DFT results

Calculations on Sc$_5$N$_4$ (R$\bar{3}$m, #166) with rVV10 yield a calculated band gap E$_g$ of 0.00 eV.
Calculations on L12 Ni$_3$Ge ((111) biaxial strain, ε = -3%) with HSE06 yield a calculated band gap E$_g$ of 0.00 eV.
Calculations on YRh$_2$NiB (P4/mmm, #123) with HSE06 yield a calculated band gap E$_g$ of 0.00 eV.
With HSE06, we obtain for Rb$_2$K$_2$CdSb$_2$ (R$\bar{3}$m, #166) a calculated band gap E$_g$ of 1.28 eV.
Calculations on Gd2BiO2 (I4/mmm) (+2% biaxial strain in the (001) plane, other dimensions held) with HSE06 yield a calculated band gap E$_g$ of 0.00 eV.
With DD-PBE0, we obtain for CsAgPtF6 (P312) a calculated band gap E$_g$ of 7.18 eV.
Calculations on La$_5$PdSn$_2$ (I4/mmm, #139) with PBEsol yield a calculated band gap E$_g$ of 0.00 eV.
Calculations on MgIn$_2$HfO$_6$ (R3, #146) (uniaxial strain ε = -1.5% along [11$\bar{2}$0]) with HSEsol yield a calculated band gap E$_g$ of 4.15 eV.
With WC, we obtain for V3Al4 (Immm) a calculated band gap E$_g$ of 0.00 eV.
With HSE06, we obtain for SnGe3C2 (P3m1) (at 5 GPa) a calculated band gap E$_g$ of 0.00 eV.
With LDA, we obtain for rock-salt CaO (Fm-3m) (+0.8% biaxial strain in the (111) plane) a calculated band gap E$_g$ of 3.43 eV. Experiment gives unstrained CaO (rocksalt, Fm-3m) a band gap of 6.9 eV.
With HSE06, we obtain for Sr$_2$ZnO$_3$ (Pnma, #62) a calculated band gap E$_g$ of 4.30 eV.
Calculations on NaLi$_2$As (R3m, #160) with r2SCAN yield a calculated band gap E$_g$ of 0.82 eV.
With HSE06, we obtain for CoPtGeSi (Pmc2$_1$, #26) a calculated band gap E$_g$ of 0.00 eV.
With HSE12, we obtain for NbZr$_3$Ti$_2$N$_6$ (P$\bar{3}$m1, #164) a calculated band gap E$_g$ of 0.00 eV.
With TM, we obtain for Zn$_3$Ag (P$\bar{6}$m2, #187) a calculated band gap E$_g$ of 0.00 eV. As measured, Ag0.25Zn0.75 (alloy, P63/mmc) has a band gap of 0 eV (a metal, no gap).